{"compound": "Ga₂InBP₄", "space_group": "Cm", "method": "HSE", "calculated band-gap energy [eV]": 1.39}